Computed values

We ran r²SCAN on a (001) slab of AgReO₄ in I4₁/a (thickness t = 5.7 Å) and found that its VBM depth below vacuum is 7.31 eV. When a (112̄0) slab of CdZnSeTe in R3m (thickness t = 12.7 Å) is calculated with LDA, the VBM depth below vacuum is 5.34 eV. When a (100) slab of orthorhombic LaGaO₃ (thickness t = 8.3 Å) is calculated with GGA-PBEsol, the VBM depth below vacuum is 6.03 eV. We ran rev-vdW-DF2 on a 2D slab of SnPS₃ in R3̄ (number of layers: 2) and found that its VBM depth below vacuum is 5.91 eV. We ran PBE+D3(BJ) on a (100) slab of GaAlN₂ in Pmn2₁ (thickness t = 4.7 Å) and found that its VBM depth below vacuum is 5.51 eV. We ran r²SCAN on the (11-20) surface of CuPt-ordered Ga2PAs in R3m (11.8 Å film) and found that its VBM depth below vacuum is 5.34 eV. When a (112̄0) slab of Ga₃AlAs₄ in P3m1 (thickness t = 10.0 Å) is calculated with GGA-PBEsol, the VBM depth below vacuum is 5.21 eV. We ran GGA-PBEsol on a (112̄0) slab of CuPt-ordered InGaSb₂ in R3m (thickness t = 8.9 Å) and found that its VBM depth below vacuum is 4.61 eV. When a (001) slab of HfTiO₄ in P2₁ (thickness t = 5.0 Å) is calculated with GGA-PBEsol, the VBM depth below vacuum is 4.66 eV. We ran GGA-PBE on a (112̄0) slab of GaAlP₂ in R3m (thickness t = 3.9 Å) and found that its VBM depth below vacuum is 5.82 eV. When a (112̄0) slab of SrPbTe₂ in R3̄m (thickness t = 7.1 Å) is calculated with HSE06@PBE, the VBM depth below vacuum is 4.40 eV. We ran GGA-PBEsol on a (101̄0) slab of Al₅GaN₆ in P31m (thickness t = 14.1 Å) and found that its VBM depth below vacuum is 5.90 eV. When a (112̄0) slab of wurtzite AlAs in P6₃mc (thickness t = 12.0 Å) is calculated with GGA-PBEsol, the VBM depth below vacuum is 5.43 eV. Experimentally, AlAs (F-43m) has an ionisation energy of 6 eV. When a (100) slab of Al₅PAs₄ in Imm2 (thickness t = 8.0 Å) is calculated with HSE06+D3(BJ), the VBM depth below vacuum is 5.93 eV. When a (112̄0) slab of rhombohedral Al₄C₃ (thickness t = 5.0 Å) is calculated with BLYP, the VBM depth below vacuum is 4.18 eV. When a (010) slab of In₃GaAs₂Sb₂ in Cm (thickness t = 6.6 Å) is calculated with GGA-PBEsol, the VBM depth below vacuum is 4.76 eV.